According to GGA-PBEsol, Si₂N₂O (disilicon dinitride oxide) in No. 36 has a lowest optical phonon at the zone centre (negative if imaginary) of 177.9 cm⁻¹, a mean lattice thermal conductivity at 300 K of 75.91 W/(m K) and a mean lattice thermal conductivity at 300 K with a single isotope of each element of 77.04 W/(m K).
According to SevenNet-l3i5+D3(BJ) (machine-learned potential), 1T-platinum disulfide (+3% (101̄0) biaxial strain) has a lowest optical phonon at the zone centre (negative if imaginary) of 229.6 cm⁻¹.
At the r²SCAN level, W₂VCN₂ in No. 5 (at a pressure of 5 GPa) shows a lowest optical phonon at the zone centre (negative if imaginary) of 223.6 cm⁻¹.
According to MACE-MPA-0 (machine-learned potential), NaMgRhH6 in F-43m has a lowest optical phonon at the zone centre (negative if imaginary) of -100.4 cm⁻¹.
According to GGA-PBEsol, Cu₄AgTi in No. 216 has a lowest optical phonon at the zone centre (negative if imaginary) of 94.86 cm⁻¹.
At the GGA-PBEsol level, PdGe (palladium monogermanide) in No. 198 shows a lowest optical phonon at the zone centre (negative if imaginary) of 64.94 cm⁻¹.
At the MACE-MPA-0 (machine-learned potential) level, ordered Mg₀.₅Hg₀.₅S in No. 166 shows a lowest optical phonon at the zone centre (negative if imaginary) of 71.90 cm⁻¹.
At the SevenNet-l3i5 (machine-learned potential) level, RhPbCl₆ in No. 166 (using the BaRhCl₆ cell parameters) shows a lowest optical phonon at the zone centre (negative if imaginary) of -64.50 cm⁻¹.
At the r²SCAN level, Cs2AgRhCl6 in P-3m1 (-2% biaxial strain in the (10-10) plane) shows a lowest optical phonon at the zone centre (negative if imaginary) of 40.29 cm⁻¹, a mean electronic relative permittivity of 3.258 and a long-wavelength refractive index (mean over directions) of 1.805.
According to SevenNet-l3i5 (machine-learned potential), Ga₂Ti₄VTa in No. 139 ((001) in-plane biaxial strain of +2%, no out-of-plane cell relaxation) (remark: doubtful: it relaxed to a cell whose proportions differ from the given one's by over 8%) has a lowest optical phonon at the zone centre (negative if imaginary) of -38.95 cm⁻¹.
At the PET-OMAD-S (machine-learned potential) level, InRuSc₂ in No. 123 (at a pressure of 1.5 GPa) shows a lowest optical phonon at the zone centre (negative if imaginary) of 115.8 cm⁻¹.
At the MACE-MPA-0 (machine-learned potential) level, ZnSnTeO6 in P312 shows a lowest optical phonon at the zone centre (negative if imaginary) of 99.87 cm⁻¹.
According to GGA-PBEsol, MnInAl2 in I4/mmm has a lowest optical phonon at the zone centre (negative if imaginary) of 111.1 cm⁻¹.
At the r²SCAN level, In3Al2P4Sb in Imm2 shows a lowest optical phonon at the zone centre (negative if imaginary) of 45.99 cm⁻¹.
At the rev-vdW-DF2 level, CdSnSe₂ in No. 186 (using the SnZnSe₂ cell parameters) shows a lowest optical phonon at the zone centre (negative if imaginary) of 18.98 cm⁻¹.
At the r²SCAN level, zircon-type bismuth vanadate (-0.8% (001) biaxial strain) shows a lowest optical phonon at the zone centre (negative if imaginary) of 61.31 cm⁻¹, a mean electronic relative permittivity of 5.396, a long-wavelength refractive index (mean over directions) of 2.323 and a birefringence (extraordinary less ordinary index) of 0.316. In the lab, unstrained BiVO4 (phase not stated) shows a refractive index of 2.45 (single crystal, at 670 nm, mean refractive index).